DFT results

Q: What does DFT (PBEsol) give for a (001) slab of Zr₂VTe₄ [C2/m] (t_film = 12.1 Å)?
A: The density of states within about 0.2 eV of the Fermi level is 0.614 states/eV per atom, the spin polarisation near the Fermi level is 26.55 % and the largest spin moment on one atom is 1.587 μB.

Q: What does DFT (PBEsol) give for a (100) slab of Nb₇Ru [I4/mmm] (t_film = 9.1 Å)?
A: The density of states within about 0.2 eV of the Fermi level is 0.965 states/eV per atom.

Task: estimate the DFT-LDA result for Sn substituting for Al in CuZn₂AlTe₄ [I-42m] (site fraction 1/5) (remark: doubtful: it includes the strain energy of another functional's geometry).
Answer: substitution energy 1.64 eV

Q: What does SCAN+rVV10 give for CaTi₂Ga₄ [I4/mmm] (remark: doubtful: it includes the strain energy of another functional's geometry)?
A: The formation energy is -0.53 eV per atom.